Computed values

Ge$_{2}$Si$_{3}$ [I-4m2], neutral silicon vacancy ($\mathrm{V_{Si}}$) (site 2 of 3), 30-atom cell, Ge-rich | PET-MAD-S 1.6 (machine-learned potential) | formation energy 3.84 eV
BaRh$_{6}$Ge$_{4}$ [P-6m2], neutral rhodium-on-germanium antisite ($\mathrm{Rh_{Ge}}$) (9-fold site), 33-atom cell, from the pure elements | MACE-MPA-0 (machine-learned potential) | formation energy 3.03 eV
In$_{5}$AsSb$_{4}$ [Cm], neutral indium-on-antimony antisite ($\mathrm{In_{Sb}}$) (site 3 of 4), 30-atom cell, from the pure elements | HSE06 hybrid DFT (remark: doubtful: it includes the strain energy of another functional's geometry) | formation energy 2.00 eV
Han purple (BaCuSi$_{2}$O$_{6}$) [I4/mmm], neutral copper-on-silicon antisite ($\mathrm{Cu_{Si}}$), 40-atom cell, from the pure elements | PET-OMat-S+D3(BJ) (machine-learned potential) | formation energy 8.41 eV
HfCo$_{2}$Al [Fm-3m], neutral cobalt-on-aluminum antisite ($\mathrm{Co_{Al}}$), 32-atom cell, from the pure elements | r2SCAN meta-GGA | formation energy 2.02 eV
Pt$_{4}$Au$_{5}$ [I4/mmm], neutral gold vacancy ($\mathrm{V_{Au}}$) (next to 6 Au and 6 Pt), 27-atom cell, Pt-rich | HSE06 hybrid DFT (remark: doubtful: it includes the strain energy of another functional's geometry) | formation energy 1.23 eV
MgZn$_{6}$O$_{7}$ [R3], neutral zinc vacancy ($\mathrm{V_{Zn}}$) (site 1 of 2), 28-atom cell, from the pure elements | r2SCAN meta-GGA | formation energy 6.23 eV
Ca$_{3}$Lu$_{4}$O$_{9}$ [R3], neutral lutetium vacancy ($\mathrm{V_{Lu}}$) (site 4 of 4), 32-atom cell, from the pure elements | HSE06 hybrid DFT (remark: doubtful: it includes the strain energy of another functional's geometry) | formation energy 14.56 eV
Rh$_{3}$PtGa$_{2}$ [P2/m], neutral oxygen interstitial ($\mathrm{O_{i}}$), 24-atom cell, from the pure elements | MACE-MPA-0 (machine-learned potential) | formation energy 0.93 eV
Ti$_{8}$AlC$_{4}$ [I4/m], neutral carbon vacancy ($\mathrm{V_{C}}$), 26-atom cell, from the pure elements | r2SCAN meta-GGA | formation energy 2.93 eV
Mo4S5Se3 [P3m1], neutral Mo vacancy (site 4 of 4), 36-atom cell, from the pure elements | r²SCAN+D3(BJ) | formation energy 6.00 eV
Rh$_{2}$PtNiAl$_{4}$ [R-3m], neutral rhodium vacancy ($\mathrm{V_{Rh}}$), 32-atom cell, from the pure elements | SevenNet-0 (machine-learned potential) | formation energy 1.62 eV
SnBiSe [P3m1], neutral boron interstitial ($\mathrm{B_{i}}$), 24-atom cell, from the pure elements | BEEF-vdW (remark: doubtful: it includes the strain energy of another functional's geometry) | formation energy 2.89 eV
Ca$_{6}$RhPt [Amm2], neutral calcium vacancy ($\mathrm{V_{Ca}}$) (site 1 of 4), 24-atom cell, from the pure elements | r²SCAN+SOC (remark: doubtful: it includes the strain energy of another functional's geometry) | formation energy 2.05 eV
SrPb$_{3}$Ti$_{4}$O$_{12}$ [Amm2], neutral lead vacancy ($\mathrm{V_{Pb}}$) (site 1 of 3), 40-atom cell, from the pure elements | r²SCAN+rVV10 | formation energy 4.67 eV
Cu2ZnGeS2Te2 [Fmm2], neutral Zn-on-Te antisite, 32-atom cell, from the pure elements | HSE06 hybrid DFT (remark: doubtful: it includes the strain energy of another functional's geometry) | formation energy 1.65 eV